[r2SCAN+rVV10] Pca2_1 Hf0.5Zr0.5O2 (100) slab in vacuum (6 cation layers), polar axis c, Hf and Zr in alternate planes, 1×2 cell, bare, doped with 2 N for O and 1 O vacancy per 51 Å² cell, dopants in the middle layers (remark: not checked against measurements; the doped film is only metastable): mean number of cations bound to N = 4, mean bond length of N = 2.130 Å, mean Bader charge of N = -1.67 e, shortest distance from O vacancy to N = 3.82 Å, shortest distance from N to N = 2.77 Å, mean change in the bond vectors far from the dopants = 0.12 Å
[r2SCAN+rVV10] Pca2_1 ZrO2 (100) slab in vacuum (6 cation layers), polar axis c, 1×2 cell, bare, doped with 2 N for O and 1 O vacancy per 51 Å² cell, dopants in the second cation layer (remark: not checked against measurements; the doped film is only metastable): mean number of cations bound to N = 4, mean bond length of N = 2.130 Å, mean Bader charge of N = -1.69 e, shortest distance from N to N = 4.03 Å, shortest distance from N to O vacancy = 2.50 Å, mean change in the bond vectors far from the dopants = 0.06 Å